First-principles data

r²SCAN+rVV10 predicts that Tl₃Sc₃PaS₈ (R-3m) (600 K) has a κ_lat of 0.69 W m⁻¹ K⁻¹, a κ_lat without phonon-isotope scattering of 0.69 W m⁻¹ K⁻¹, a κ_lat (grain size 100 nm) of 0.65 W m⁻¹ K⁻¹, a lattice thermal diffusivity (D_lat) of 0.42 mm²/s, a volumetric heat capacity at constant volume of 1.62 MJ/(m³ K) and a heat-capacity-weighted relative anharmonic linewidth (% of phonon frequency) of 6.0. r²SCAN+rVV10 gives SrIn₂Se₂S₂ (Cccm) (600 K) an a-axis phonon thermal conductivity κ_ph of 1.6 W m⁻¹ K⁻¹, a b-direction phonon thermal conductivity k_ph of 0.89 W m⁻¹ K⁻¹ and a lattice thermal conductivity along the c axis of 0.89 W m⁻¹ K⁻¹. r²SCAN+rVV10 gives ordered Ba₀.₂₅Ca₀.₇₅Te (P6₃/mmc) (300 K) a κ_lat of 3.3 W m⁻¹ K⁻¹, a κ_lat without phonon-isotope scattering of 3.4 W m⁻¹ K⁻¹, a κ_lat (grain size 100 nm) of 2.4 W m⁻¹ K⁻¹, a lattice thermal diffusivity (D_lat) of 2.8 mm²/s, a volumetric heat capacity at constant volume of 1.17 MJ/(m³ K) and a heat-capacity-weighted relative anharmonic linewidth (% of phonon frequency) of 1.4. r²SCAN+U gives CrZrO₄ (P2/c) (600 K) a κ_lat of 4.9 W m⁻¹ K⁻¹, a κ_lat without phonon-isotope scattering of 4.9 W m⁻¹ K⁻¹, a κ_lat (grain size 100 nm) of 4.1 W m⁻¹ K⁻¹, a lattice thermal diffusivity (D_lat) of 1.3 mm²/s, a volumetric heat capacity at constant volume of 3.71 MJ/(m³ K) and a heat-capacity-weighted relative anharmonic linewidth (% of phonon frequency) of 4.2. r2SCAN predicts that Dy₃WO₆(BO₃) (P6₃) (600 K) has a κ_lat of 1.7 W m⁻¹ K⁻¹, a κ_lat without phonon-isotope scattering of 1.7 W m⁻¹ K⁻¹, a κ_lat (grain size 100 nm) of 1.5 W m⁻¹ K⁻¹, a lattice thermal diffusivity (D_lat) of 0.53 mm²/s, a volumetric heat capacity at constant volume of 3.16 MJ/(m³ K) and a heat-capacity-weighted relative anharmonic linewidth (% of phonon frequency) of 5.4. r²SCAN+rVV10 predicts that SrAl₂Te₄ (I422) (300 K) has an a-axis phonon thermal conductivity κ_ph of 1.1 W m⁻¹ K⁻¹, a b-direction phonon thermal conductivity k_ph of 1.1 W m⁻¹ K⁻¹ and a lattice thermal conductivity along the c axis of 3.0 W m⁻¹ K⁻¹. r²SCAN+U predicts that CoFeGe2O6 (C2/c) (at 300 K) has a κ_lat of 8.1 W m⁻¹ K⁻¹, a κ_lat without phonon-isotope scattering of 8.1 W m⁻¹ K⁻¹, a κ_lat (grain size 100 nm) of 5.1 W m⁻¹ K⁻¹, a lattice thermal diffusivity (D_lat) of 2.9 mm²/s, a volumetric heat capacity at constant volume of 2.75 MJ/(m³ K) and a heat-capacity-weighted relative anharmonic linewidth (% of phonon frequency) of 1.6. r2SCAN predicts that La₃GaO₆ (Cmc2₁) (300 K) has an a-axis phonon thermal conductivity κ_ph of 3.0 W m⁻¹ K⁻¹, a b-direction phonon thermal conductivity k_ph of 2.5 W m⁻¹ K⁻¹ and a lattice thermal conductivity along the c axis of 4.2 W m⁻¹ K⁻¹. r2SCAN predicts that B20 CoSi (P213) (at 300 K) has a κ_lat of 16 W m⁻¹ K⁻¹, a κ_lat without phonon-isotope scattering of 16 W m⁻¹ K⁻¹, a κ_lat (grain size 100 nm) of 11 W m⁻¹ K⁻¹, a lattice thermal diffusivity (D_lat) of 4.7 mm²/s, a volumetric heat capacity at constant volume of 3.32 MJ/(m³ K) and a heat-capacity-weighted relative anharmonic linewidth (% of phonon frequency) of 0.71. As measured, CoSi (P213) has a thermal conductivity of 13 W/(m K) (298 K). r²SCAN+rVV10 predicts that zirconium triselenide (P2₁/m) (600 K) has a κ_lat of 2.1 W m⁻¹ K⁻¹, a κ_lat without phonon-isotope scattering of 2.1 W m⁻¹ K⁻¹, a κ_lat (grain size 100 nm) of 1.6 W m⁻¹ K⁻¹, a lattice thermal diffusivity (D_lat) of 1.2 mm²/s, a volumetric heat capacity at constant volume of 1.70 MJ/(m³ K) and a heat-capacity-weighted relative anharmonic linewidth (% of phonon frequency) of 5.1. r²SCAN+U predicts that LaNiTeO₆ (C2) (300 K) has a κ_lat of 6.2 W m⁻¹ K⁻¹, a κ_lat without phonon-isotope scattering of 6.2 W m⁻¹ K⁻¹, a κ_lat (grain size 100 nm) of 4.5 W m⁻¹ K⁻¹, a lattice thermal diffusivity (D_lat) of 2.6 mm²/s, a volumetric heat capacity at constant volume of 2.37 MJ/(m³ K) and a heat-capacity-weighted relative anharmonic linewidth (% of phonon frequency) of 1.5. r²SCAN+U gives FeOF (Pmn21) (at 600 K) a κ_lat of 3.7 W m⁻¹ K⁻¹, a κ_lat without phonon-isotope scattering of 3.7 W m⁻¹ K⁻¹, a κ_lat (grain size 100 nm) of 3.3 W m⁻¹ K⁻¹, a lattice thermal diffusivity (D_lat) of 1.1 mm²/s, a volumetric heat capacity at constant volume of 3.51 MJ/(m³ K) and a heat-capacity-weighted relative anharmonic linewidth (% of phonon frequency) of 5.6.